DFT results

a 2-atom Ti cluster on bare β-Si3N4(0001), lowest form found, including any reaction with the surface
functional: PBEsol
remark: the same calculation in r2SCAN+rVV10 missed its lab check; it reacts with the surface, and a lower structure may well be missing; the surface is metastable, as it has a lower form
island binding energy per atom with respect to well-separated adatoms (> 0 if bound): -0.47 eV
formation energy per atom with respect to bulk metal: -1.74 eV
average binding energy per atom of the supported cluster, free-atom reference (positive = bound): 7.56 eV

rhodium aluminide (Pm$\bar{3}$m), (110)[001] shear loading, all other σ$_{ij}$ = 0
functional: PBEsol
shear stress based on instantaneous area at a shear strain γ of 1.4%: 1.69 GPa
shear stress based on instantaneous area at a shear strain γ of 3.5%: 4.16 GPa
shear stress based on instantaneous area at a shear strain γ of 7%: 7.91 GPa
shear stress based on instantaneous area at a shear strain γ of 10.5%: 11.2 GPa
shear stress based on instantaneous area at a shear strain γ of 14%: 13.7 GPa
shear stress based on instantaneous area at a shear strain γ of 17.5%: 15.4 GPa

HZO (Pc), V$_\text{Zr}$–W$_\text{Hf}$ pair, polar orthorhombic phase, Hf and Zr in alternate (001) planes, charge -1, spin 1/2, about C1 symmetry, nucleus: W with 7 O at 1.82 to 2.38 Å, part of the defect, 4.86 Å from the atom with the most spin
functional: DD-PBE0 on HSE06 geometries
remark: this charge is never the stable one
Voronoi spin population of the atom: 0.000 electrons

bare Ru(0001), band of the antisymmetric deformation of CH3 bonded to C (the lower in wavenumber of 2 such; one mode per cell) at the reacting site after the step AlMe2(OiPr) → AlMe(OiPr)* + Me*, 1.0 nm² cell
functional: PBEsol
remark: such values missed their lab check in r2SCAN+rVV10; the product may have lower forms
harmonic vibrational frequency: 1341 cm-1

B segregant at the Ta-terminated Cu(111)/WC-type TaN(0001) coincidence interface, substituting for Cu 1.1 Å from the interface plane, one solute atom per 0.66 nm², matched at 4:3 surface cells, rotated by 30°, TaN strained by -0.6% and -0.6%
functional: r2SCAN
remark: not checked against measurements; an idealized interface, with no sites tried inside the TaN
energy of the segregated solute minus that of the solute on an interstitial site in bulk Cu: -1.26 eV

initially clean HfN(100) after adsorption of 4.9 F atoms per nm², in-plane supercell area: 0.81 nm2
functional: r²SCAN+rVV10
remark: r2SCAN+rVV10's magnetism here may be an artefact
avg. Bader partial charge, added F on 1 Hf: -0.72 e
mean F-Hf bond distance for added F coordinated to 1 Hf: 1.909 Å

Si(111):Cl with a single Cl on every topmost Si atom, F atom (bonded to Si of the surface; F-surface Si 1.64 Å) of reacted F2 (split into 2 × F (on Si)), adsorbate coverage of 0.87 per nm²
functional: r²SCAN+rVV10
remark: other products may be lower
height z (z = 0 at the top heavy atom of the adsorbate-free surface): -3.8 Å

H-decorated P_Si near the (001) Si–HfO$_2$ interface, 8.5 Å beneath the top (001) surface of Si in contact with HfO$_2$, interface 1
functional: HISS
remark: one site in one model; the passivant doesn't stay bonded at the defect; the same calculation in HSE06 missed its lab check
E$_t$ − E$_v$ (+2/0), Si: 0.50 eV

the gas-phase dissociation TiCl4(thf) → TiCl4 + THF, thf: tetrahydrofuran
functional: B2GP-PLYP-D3(BJ)//ωB97X-D3(BJ)
remark: not checked against measurements
0 K bond dissociation energy: 0.65 eV

amorphous In2O3, In atom (bonded to 6 O at 2.07 to 2.52 Å), defect-free, quenched sample 7
functional: LAK on r²SCAN geometries
remark: such values missed their lab check, which had only other elements; a learned potential made the glass; the sign means little, as η is near 1
C_Q(¹¹⁵In): -272 MHz

amorphous In-Ga-Zn oxide (In:Ga:Zn = 3:1:1), In atom (bonded to 5 O; to 6 O without the defect; 2.43 Å from the defect) at an O vacancy (charge 0; the missing O was bonded to 3 In and 1 Zn; nearest metals In at 1.8 Å, In at 2.1 Å, Zn at 2.4 Å, In at 2.4 Å and Ga at 2.9 Å)
functional: r2SCAN
remark: not checked against measurements; a learned potential made the glass; with the core hole its sign may differ
initial-state indium 1s core-electron binding energy minus its mean value in the film without defects: 0.50 eV
initial-state In 1s core-level binding energy shift relative to the same atom in the defect-free structure: 0.61 eV

free-standing brookite TiO$_2$(210) slab with 4 cation layers, indices for (a, b, c) = (9.2, 5.4, 5.1) Å, 4 HF(ads) per 73 Å² on each side
functional: r²SCAN+rVV10
remark: not checked against measurements
surface stress component parallel to the 5.12 Å lattice vector (positive = tensile): 0.05 N/m
surface stress σ$_s$ perpendicular to the 5.12 Å cell vector (negative if compressive): 0.07 N/m
absolute off-diagonal component of the surface stress tensor, with one axis along the 5.12 Å cell edge: 0.00 N/m

MgZnSe$_2$ (P$\bar{4}$m2), Hf$_\text{Mg}$, chemically ordered alloy
functional: DD-RSH-CAM
d$_{NN}$(Hf–Se) at q = -1: 2.59 Å
magnitude of the Hf displacement from its lattice site for defect charge -1: 0.44 Å

Ge(111), with one H on each top Ge atom, etch step (*Ge)3GeBr + HBr(g) → (*Ge)2GeBr2 + *GeH (HBr breaking the Ge-Ge back bond), 1.25 nm² cell
functional: transition-state theory on RPBE//r²SCAN+rVV10
remark: r2SCAN+rVV10 missed its lab check on barriers
decadic logarithm of the barrier-crossing frequency per vacant site in s⁻¹ from the gas at 1 Torr and 25 °C: -34.5
decadic logarithm of the barrier-crossing frequency per vacant site in s⁻¹ from the gas at 1 Torr and 250 °C: -18.4
decadic logarithm of the barrier-crossing frequency per vacant site in s⁻¹ from the gas at 1 Torr and 600 °C: -9.8

TiSi (Pnma), dissolved Ge, rich limits set by the pure elements or spontaneous vacancies, ignoring other compounds
functional: r2SCAN
remark: not checked against measurements
equilibrium interstitial diffusion activation energy Q in the Ti-rich limit, measured from its lowest-energy site: 7.45 eV
equilibrium interstitial diffusion activation energy Q in the Si-rich limit, measured from its lowest-energy site: 5.84 eV

the gas-phase dissociation SeMe(tBu)⁺ → SeMe⁺ + tBu
functional: ωB97M-V//ωB97X-D3(BJ)
remark: not checked against measurements
E$_{diss}$ at 0 K: 3.35 eV

2H-tungsten diselenide, V$_\text{Se}$–Re$_\text{W}$ pair, 2H polytype, at the measured lattice, charge +1, atom: W with 5 Se at 2.49 to 2.53 Å and 1 Re at 3.07 Å, 2.5 Å from the defect
functional: r²SCAN ΔSCF
remark: such values missed their lab check, which had only other elements
W 4f initial-state CLS vs. defect-free bulk: 0.56 eV

amorphous In-Ga-Zn oxide (In:Ga:Zn = 5:1:3), Ga atom (bonded to 4 O at 1.80 to 1.90 Å), defect-free, quenched sample 6
functional: r²SCAN with semicore states
remark: such values missed their lab check; a learned potential made the glass
quadrupole interaction constant C_Q of the ⁷¹Ga nucleus: -21.9 MHz

a-GaZnO (Ga:Zn = 1:5), Zn atom (bonded to 4 O; 3.36 Å from the defect) at an O vacancy (charge 0; the missing O was bonded to 4 Zn; nearest metals Zn at 1.5 Å, Zn at 1.5 Å, Zn at 1.9 Å, Zn at 2.4 Å and Zn at 3.4 Å)
functional: HSE06 on r²SCAN geometries
remark: such values missed their lab check; a learned potential made the glass
⁶⁷Zn NMR quadrupolar coupling parameter C_Q: -16.4 MHz

HF$_2$⁻-induced splitting of the Ti–N bond in the oxidized titanium nitride surface model TiF$_3$-NH$_2$ under aqueous conditions, plus 3 explicit H2O, etchant conc. 1 M, route beginning with attachment of the incoming group to the metal
functional: ωB97M-V/SMD//B3LYP-D4
remark: this method missed its lab check; includes the metal's uptake of water; the metal may hold too few waters
ΔE$_{el}$(separated reactants → reactant complex): -176.0 kJ mol⁻¹
ΔE‡_el (separated reactants → TS1, Ti-F bond formation): -136.9 kJ mol⁻¹
electronic energy change from separated reactants to the intermediate in which the metal has gained a ligand other than water and the bond is still intact: -195.8 kJ mol⁻¹
relative electronic energy of TS2 (Ti-N scission, separated reactants as zero): -145.9 kJ mol⁻¹
product complex (PC) electronic energy relative to infinitely separated reactants: -234.0 kJ mol⁻¹

reaction NH* → H* + N* on Al/Cu-terminated η2-CuAl(001) (axes b < c < a)
functional: harmonic transition-state theory on optB88-vdW//rev-vdW-DF2
remark: the same calculation in rev-vdW-DF2 missed its lab check on barriers
log10 k$_{fwd}$ (s⁻¹) at 200 °C: -4.3
log10 k$_{fwd}$ (s⁻¹) at 300 °C: -1.3
log10 k$_{fwd}$ (s⁻¹) at 400 °C: 0.8
log10 of the reverse reaction rate per site in s⁻¹ at unit coverages and 300 °C: 2.3

the gas-phase protolysis Pt(CH2CHCH2)2 + CH3C(O)OH → Pt(CH2CHCH2)(CH3C(O)O) + CH3CHCH2
functional: transition-state theory with Eckart tunneling on ωB97M-V//ωB97X-D3(BJ)
remark: this method missed its lab check on rates; part of the path wasn't followed, so the barrier may be higher
decadic logarithm of the reaction rate constant in cm³ per molecule per second at 100 °C in the high-pressure limit: -22.4
decadic logarithm of the reaction rate constant in cm³ per molecule per second at 200 °C in the high-pressure limit: -20.9
decadic logarithm of the reaction rate constant in cm³ per molecule per second at 300 °C in the high-pressure limit: -19.8
decadic logarithm of the reaction rate constant in cm³ per molecule per second at 400 °C in the high-pressure limit: -19.1

a-GaZnO (Ga:Zn = 1:1), O atom (bonded to 1 Ga and 2 Zn; 3.18 Å from the defect) at interstitial H (charge -1; as a hydroxyl; nearest metals Zn at 2.4 Å, Zn at 2.4 Å, Zn at 2.6 Å, Zn at 2.7 Å and Zn at 3.2 Å)
functional: LAK on r²SCAN geometries
remark: such values missed their lab check; a learned potential made the glass; metals trap two of the electrons; includes a lasting rearrangement of the glass
oxygen-17 quadrupolar coupling C_Q: 4.56 MHz

Si$_2$H$_6$* dissociation to SiH$_3$SiH$_2$* + H* over F-precovered (15.4 nm⁻²), Si-terminated C54-TiSi$_2$(111), periodic surface cell of 1.36 square nanometres
functional: r²SCAN+rVV10//rev-vdW-DF2
remark: the same calculation in rev-vdW-DF2 missed its lab check on clean surfaces' barriers; the layer has a lower arrangement that the search missed; the surface itself rearranges; counts from the reactant's rearranged layer; the top may be too high, as its layer is in a higher form than the reactant's; may include a further rebuilding of the surface; it binds differently on the clean surface
E$_{TS}$(covered) − E$_{TS}$(clean), both relative to the gas phase: 1.73 eV

pristine α-Al$_2$O$_3$(0001), band of the rock of CH3 bonded to N (the 4th highest in wavenumber of 4 such; 5 modes per cell) at the reacting site after the step SiMe2(NMe2)2 → SiMe2(NMe2)* + NMe2*, slab model with a cell area of 1.4 nm²
functional: rev-vdW-DF2
remark: not checked against measurements; other bonds also changed, which the equation doesn't show; the product may have lower forms
infrared band strength per cell for out-of-plane polarisation: 2.5 km/mol

bare Ir(111), band of the C-C stretch of CH bonded to two C and Ir (mixed with the skeletal bend at Ir bonded to two C and 9 Ir; the 3rd highest in wavenumber of 3 such; one mode per cell) at the reacting site after the step RuCp2 → Ru(C5H5)* + C5H5*, 1.0 nm² cell
functional: r²SCAN+rVV10
remark: not checked against measurements; the product may have lower forms
infrared band strength per cell for out-of-plane polarisation: 0.9 km/mol

cubic gallium(III) arsenide, V$_\text{Ga}$–Te$_\text{As}$ pair, charge 0, spin 1, about C3v symmetry, nucleus: Te with 3 Ga at 2.64 Å, part of the defect, 3.68 Å from the atom with the most spin
functional: DD-PBE0 on HSE06 geometries
remark: the ground state is unsure; probably depends on the cell's size
Voronoi spin population of the atom: 0.018 electrons

bare w-ZnO(10$\bar{1}$0), ordered monolayer of the amine C10H6F17N (R-NH2 → RNH2*, R = 1H,1H,2H,2H-perfluorodecyl), surface density 2.98 molecules per nm², 1 in each cell
functional: rev-vdW-DF2
remark: this kind of calculation missed its lab check; such changes were mostly too negative
surface-dipole contribution to the work function change on coating (vacuum-level step, no band bending): -0.80 eV

loss of H⁺ and H$_2$O from [Bi(C$_6$H$_6$O$_7$)(H$_2$O)$_5$]⁺ to give [Bi(C$_6$H$_5$O$_7$)(H$_2$O)$_4$] in water, ligand, in any protonation state: citrate
functional: r²SCAN-D4/SMD//B3LYP-D4 with no outer waters and a literature proton hydration energy
remark: the same calculation in ωB97M-V/SMD missed its lab check; the method's mean absolute error on like measurements is 4.0 log units
acidity constant pK_a at 25 °C: -3.0

gas-phase acac/silyl exchange Ir(acac)(cod) + SiHCl$_3$ → Ir(SiCl$_3$)(cod) + Hacac, Hacac: acetylacetone (enol), acac: acetylacetonate, cod: 1,5-cyclooctadiene
functional: PW6B95-D3(BJ)//ωB97X-D3(BJ)
remark: not checked against measurements; an atom bridges the metal and another atom in the product
molar reaction enthalpy Δ$_r$H at T = 298 K: 83.0 kJ mol⁻¹

monoclinic (P21/c) HfO2 with La on 6.25% of the cation sites and H on 3.12% of the anion sites, stress-free, one quasi-random Hf30La2O62H2 cell
functional: HSE06 on r²SCAN+rVV10 geometries
remark: not checked against measurements
ΔE relative to the polar Pca2_1 phase: -39.7 meV per formula unit

bilayer of GaSe-type GaInS2 (S-Ga-In-S from the bottom) on ZrS2 in AbC BaaB stacking, stacking listed bottom to top, anions in uppercase, layers strained to a common in-plane lattice constant
functional: r²SCAN+rVV10
remark: not checked against measurements
energy relative to AbC AccA stacking: 10.60 meV per unit cell
van der Waals gap (distance between facing atomic planes): 3.125 Å
potential step (top vacuum minus bottom vacuum): -439.5 mV
interlayer shear mode of rigid layers: 14.6 cm-1
rigid-layer compressional mode frequency: 32.2 cm-1
interlayer electron transfer (bottom to top): 0.30 ×10¹² cm⁻²